Computed values

ordered AlSb0.5As0.5(112) surface (P-4m2) by r2SCAN meta-GGA => surface energy σ 0.69 J/m^2
Ag4SiO4 (P42/n), (221) surface by r2SCAN meta-GGA => surface energy σ 0.63 J/m^2
PdInSn2(201) surface (P4/mmm) by r²SCAN+rVV10 (remark: perhaps lowered by a distortion) => surface energy σ 0.14 J/m^2
BaCdGa4O8 (P-31m), (10-11) surface by r2SCAN meta-GGA => surface energy σ 1.21 J/m^2
LiLa2NbO6 (P21/c), (011) surface by r2SCAN meta-GGA (remark: perhaps lowered by a distortion) => surface energy σ 1.06 J/m^2
Cu3Au-type TiZn3(110) surface by r2SCAN meta-GGA => surface energy σ 1.64 J/m^2
Li3TaO4 (lithium orthotantalate) (P2/c), (11-1) face by r2SCAN meta-GGA => surface energy σ 0.79 J/m^2
Zr2NbC (C2/m), (201) surface by r2SCAN meta-GGA (remark: perhaps lowered by a distortion) => surface energy σ 1.39 J/m^2
Zr4AuIn3(111) surface (P4/mmm) by r²SCAN+rVV10 => surface energy σ 1.69 J/m^2
YVO4 (yttrium orthovanadate) (I41/amd), (100) face by r2SCAN meta-GGA => surface energy σ 0.64 J/m^2
BeCdSi2As4 (I-4), (100) surface by r2SCAN meta-GGA => surface energy σ 0.70 J/m^2
CaLaGa3S7(221) surface (Cmm2) by r²SCAN+rVV10 => surface energy σ 0.67 J/m^2
beta-aluminium titanate(011) surface (Cmcm) by r²SCAN+U => surface energy σ 1.00 J/m^2
RbSbBrF3(1-30) surface (P-1) by r²SCAN+rVV10 => surface energy σ 0.27 J/m^2
sulvanite-type Cu3TaSe4 (P-43m), (100) surface by r²SCAN+rVV10 (remark: may be polar) => surface energy σ 0.78 J/m^2
Tc3Fe13(001) surface (Amm2) by r2SCAN meta-GGA => surface energy σ 2.67 J/m^2